First-principles data

compound & case & functional & remark & result \\
\hline
indium phosphide & Ta_In, charge +2, atom: P with 1 Ta at 2.40 Å and 3 In at 2.65 Å, 2.4 Å from the defect & PBEsol ΔSCF on r2SCAN geometries & such values missed their lab check, which had only other elements; one k-point can split like atoms by about 0.3 eV & P 2p core-level binding energy shift from the defect-free crystal 0.59 eV \\
gallium phosphide & H_i-N_P complex, charge +1, atom: P with 4 Ga at 2.29 to 2.40 Å, 3.4 Å from the defect & PBEsol ΔSCF on r2SCAN geometries & such values missed their lab check, which had only other elements; one k-point can split like atoms by about 0.3 eV & P 2p core-level binding energy shift from the defect-free crystal 0.46 eV \\
4H-silicon carbide & P_Si-Be_Si complex, 4H polytype, charge -1, on the Si site with 4 C at 1.88 to 1.89 Å and the Si site with 4 C at 1.89 to 1.90 Å, atom: P with 4 C at 1.76 to 1.84 Å, part of the defect & r2SCAN ΔSCF & such values missed their lab check, which had only other elements & P 2p binding energy minus that of phosphorus substituting for silicon in charge state +1 -0.99 eV; initial-state term of ΔEB(P 2p) (reference: P on the Si site, defect charge +1) -0.99 eV; core-hole screening contribution to the P 2p binding-energy shift with respect to substitutional P_Si with charge +1 0.00 eV \\